Calculated properties

| Formula | System | Method | Remark | Result |
|---|---|---|---|---|
| surface reaction BH3_ads → BH2_ads + H_ads on Ru(0001) with 11.8 × 10¹⁴ cm⁻² of preadsorbed F | 1.02 nm² cell | optB88-vdW//rev-vdW-DF2 | the same calculation in rev-vdW-DF2 missed its lab check on clean surfaces' barriers; the barrier may be too high, as the path starts above the reactants' lowest state | Ea of the reverse step, with the products adsorbed apart as the reference 0.84 eV |
| SiHCl3(ads) → SiHCl2(ads) + Cl(ads) on C54 TiSi2(111) (Si termination, CH3CH(CH3)O precoverage 4.4 nm⁻²) | 1.36 nm² cell | optB88-vdW//rev-vdW-DF2 | the same calculation in rev-vdW-DF2 missed its lab check on clean surfaces' barriers; the surface itself rearranges; the layer rearranges into a higher form than its reference, and a lower one may exist; an adsorbed state may be short-lived; the layer has a lower arrangement that the search missed; counts from the reactant's rearranged layer; the search may have missed a lower arrangement of the layer; the barrier may be too low, as DFT didn't follow the whole path; a lower path may have been missed | Ea of the reverse step, with the products adsorbed apart as the reference 0.95 eV |
| the reaction HI* → H* + I* on Si-terminated tetragonal MoSi2(112) precovered with 14.5 O per nm² | 1.24 nm² cell | rev-vdW-DF2 | this method missed its lab check on clean surfaces' barriers; the surface itself rearranges; the layer rearranges into a lower form than its reference; the layer has a lower arrangement that the search missed; may include a further rebuilding of the surface | Ea of the reverse step, with the products adsorbed apart as the reference 2.55 eV |
| SiH2I2* → SiH2I* + I* on a NiSi(111) slab (Ni/Si-terminated) with a preadsorbed EtCp coverage of 1.9 nm⁻² | 1.54 nm² cell | RPBE//rev-vdW-DF2 | - | Ea of the reverse step, with the products adsorbed apart as the reference 1.66 eV; transition-state energy relative to the gas-phase reactant 0.39 eV |
| decomposition of adsorbed HCN to adsorbed CH and adsorbed N on silicon-terminated tetragonal WSi2(112) with 12.1 preadsorbed nitrogen atoms per square nanometer | 1.24 nm² cell | optB88-vdW//rev-vdW-DF2 | the same calculation in rev-vdW-DF2 missed its lab check on clean surfaces' barriers; the surface itself rearranges; the layer rearranges into a higher form than its reference, and a lower one may exist; the layer has a lower arrangement that the search missed; the barrier may be too high, as the path starts above the reactants' lowest state; the saddle has no imaginary mode on a rigid slab; counts from the reactant's rearranged layer; the top may be too high, as its layer is in a higher form than the reactant's; may include a further rebuilding of the surface; a lower path, on which other bonds change too, may exist; the barrier may be too low, as DFT didn't follow the whole path | Ea of the reverse step, with the products adsorbed apart as the reference 2.40 eV |
| CH4* scission to CH3* + H* on Si-terminated IrSi (011) (axis convention b < a < c) precovered by 10.2 F nm⁻² | 1.57 nm² cell | rev-vdW-DF2 | this method missed its lab check on clean surfaces' barriers; the surface itself rearranges; the layer rearranges into a lower form than its reference; an adsorbed state may be short-lived; the layer has a lower arrangement that the search missed; the search may have missed a lower arrangement of the layer; may include a further rebuilding of the surface; the products may have a lower form, or attract; a reactant or product has no intact minimum | Ea of the reverse step, with the products adsorbed apart as the reference 0.43 eV |
| the reaction Si3H8* → SiH3SiHSiH3* + H* on Ru/Si-terminated CsCl-type RuSi(110) precovered with 7.2 Cl per nm² | 0.97 nm² cell | RPBE//rev-vdW-DF2 | the surface itself rearranges; the layer rearranges into a higher form than its reference, and a lower one may exist; an adsorbate has partly split; an adsorbed state may be short-lived; the barrier may be too high, as the path starts above the reactants' lowest state | Ea of the reverse step, with the products adsorbed apart as the reference 0.89 eV |
| reaction SiH3CH3* → CH3* + SiH3* on Si-terminated PtSi(011) (axes b < a < c) precovered with 5.1 F per nm² | 1.58 nm² cell | optB88-vdW//rev-vdW-DF2 | the same calculation in rev-vdW-DF2 missed its lab check on clean surfaces' barriers; the surface itself rearranges; the layer rearranges into a higher form than its reference, and a lower one may exist | Ea of the reverse step, with the products adsorbed apart as the reference 2.11 eV |
| NiCl2* → NiCl* + Cl* on Si-terminated NiSi2(111) with 15.6 Si/nm² preadsorbed | 1.15 nm² cell | rev-vdW-DF2 | this method missed its lab check on clean surfaces' barriers; an adsorbed state may be short-lived | Ea of the reverse step, with the products adsorbed apart as the reference 0.42 eV |
| SiH4* → SiH3* + H* step on a CoSi(100) slab with Co/Si termination and 3.2 Me-amd per nm² already adsorbed | 1.56 nm² cell, Me-amd: N,N'-dimethylacetamidinate | optB88-vdW//rev-vdW-DF2 | the same calculation in rev-vdW-DF2 missed its lab check on clean surfaces' barriers; the layer rearranges into a lower form than its reference; the layer has a lower arrangement that the search missed | Ea of the reverse step, with the products adsorbed apart as the reference 0.69 eV |
| the reaction SiCl4* → SiCl3* + Cl* on Ni-terminated δ-Ni2Si(100) (axes b < a < c) precovered with 13.4 Si per nm² | 1.05 nm² cell | optB88-vdW//rev-vdW-DF2 | the same calculation in rev-vdW-DF2 missed its lab check on clean surfaces' barriers; the surface itself rearranges; the saddle is mainly another motion than the bond's breaking | Ea of the reverse step, with the products adsorbed apart as the reference 2.00 eV |
| SiF4* → SiF3* + F* on Si-terminated Mo3Si(110) with 14.8 Si/nm² preadsorbed | 1.35 nm² cell | r²SCAN+rVV10//rev-vdW-DF2 | the same calculation in rev-vdW-DF2 missed its lab check on clean surfaces' barriers; the surface itself rearranges; the layer rearranges into a higher form than its reference, and a lower one may exist; an adsorbed state may be short-lived; the layer has a lower arrangement that the search missed | Ea of the reverse step, with the products adsorbed apart as the reference 1.44 eV |